Simulation summary

β-Si3N4 in P6_3/m, Ge(Si), neutral, 1e20 defects/cm³, averaged over directions / HSE06 (partly with r²SCAN force constants) + T-matrix and Boltzmann transport (remark: the same calculation in r2SCAN missed its lab check; this method makes the pure crystal's conductivity far too high) / excess thermal resistivity at room temperature: 4.4 m K/kW